Simulation summary

| Formula | Space group | System | Method | Remark | Result |
|---|---|---|---|---|---|
| Ag1 Na3 Ra2 S8 Si2 | P2, #3 | - | r²SCAN | - | formation energy per atom -1.40 eV/atom |
| pseudobrookite-type MgTi₂O₅ | - | tantalum incorporated on the magnesium sublattice, 1 of 6 replaced | r²SCAN | - | substitutional energy 1.68 eV |
| Hg3 S1 Te2 (100) | Cmc2₁, #36 | film thickness 13.4 Å | HSE03 | - | calculated smallest direct gap 0.996 eV |
| Ag5 Co4 Cu3 | P3m1, #156 | iron incorporated on the cobalt sublattice (next to 9 Co and 3 Cu), x_Fe = 8.33% | OFR2 | - | density of states N(E) averaged over approximately EF ± 0.4 eV 0.638 states/eV per atom; spin polarization P close to the Fermi level -52.97 %; total spin magnetic moment of the cell 22.13 μ_B; maximum spin magnetic moment on a single atom 2.844 μ_B |
| Al2 Co3 Ti2 (112̄0) | R3m, #160 | film thickness 4.1 Å | PBEsol | - | density of states N(E) averaged over approximately EF ± 0.2 eV 1.161 states/eV per atom; spin polarization P close to the Fermi level -16.46 %; maximum spin magnetic moment on a single atom 1.417 μ_B |
| InMnVF6 | P312 | (11-20) surface, 8.2 Å film | HSE06 | - | maximum spin magnetic moment on a single atom 4.476 μ_B |
| CrRhAs | P-62m | (10-10) surface, 11.1 Å film | r²SCAN | not the ground state | magnetic moment per atom 1.33 μB/atom |
| Mn3Cu4Ge2 | - | (10-10) film, about 12 Å thick (on the ordered crystal's own axes), with Ni for the outermost Cu | HSE06 | - | magnetic moment per atom 1.37 μB/atom |